First-principles data

rev-vdW-DF2//r2SCAN+rVV10 run on amorphous MoO3 with 4.1 × 10¹⁴ OH/cm² (model of Mo native oxide), reaction O-H* + MoCl5 → O-MoCl4* + HCl at a full inhibitor layer of aniline (bound by aniline + OH* → C6H6N* + H2O; 2.7 per nm²), less one molecule per cell,, in-plane cell area 1.46 nm² (remark: not checked against measurements; one patch of a glass that a learned potential made) finished: reaction energy with the products still adsorbed, referenced to the separated reactants = -0.84 eV
HSE06-D3(BJ)//r2SCAN+rVV10 run on clean Si0.75Ge0.25(001)-(2×1) strained to Si (−1.0%), reaction P (adatom) + Si (top layer) → P (top layer) + Si (adatom) (an adatom's exchange into the top layer), in-plane supercell area 2.36 nm² (remark: not checked against measurements; its electronic state is in doubt; one random arrangement of the alloy) finished: reaction energy = 0.36 eV, best-site reaction energy to the product, among the sites sampled = 0.24 eV